With HSE06 on r²SCAN geometries, we obtain for an In atom (bonded to 6 O; 3.12 Å from the defect) at an O vacancy (charge 0; the missing O was bonded to 1 In and 2 Zn; nearest metals Zn at 1.6 Å, Zn at 1.6 Å, In at 1.8 Å, In at 3.1 Å and In at 3.6 Å) in In-Zn-O in the amorphous phase (In:Zn at. ratio 5:1) (remark: such values missed their lab check, which had only other elements; a learned potential made the glass) a ¹¹⁵In quadrupolar coupling constant C_Q of -275 MHz.